DFT results

DFT (PBEsol) predicts that rhombohedral MgLaCd2 (R-3m) (using the MgLaAg2 cell parameters) has a density of states within about 0.2 eV of the Fermi energy of 0.535 states/eV per atom, an average Fermi velocity of 5.374 10⁵ m/s, a direction-averaged Drude plasma frequency of 4.346 eV, a free-carrier plasma energy in the ab plane of 4.145 eV, a ⟨ρλ⟩ (orientational average) of 15.09 10⁻¹⁶ Ω m² and a basal-plane resistivity scaling figure of merit (ρ0λ) of 17.35 10⁻¹⁶ Ω m².